DFT results

Sr2NbSbO7 in Cm
functional: DFT (PBEsol)
remark: doubtful
direction-averaged hole mass m_h (harmonic mean): 1.573 m0

Au2SnBi in P-6m2
functional: DFT (PBEsol)
lowest optical-branch frequency at the BZ center (negative for an imaginary mode): 56.01 cm^-1

Y4SiSe3 in I4/mmm, neutral Se vacancy (site 2 of 2), 32-atom cell
functional: hybrid DFT (HSE06)
electronic density of states near the Fermi level (within about 0.4 eV): 0.313 states/eV per atom

ordered Mg0.5Zn0.5Sc in P4mm, (110) slab, 11.1 Å film
functional: hybrid DFT (HSE06)
remark: doubtful: it includes the strain energy of another functional's geometry
specific surface energy: 1.07 J m-2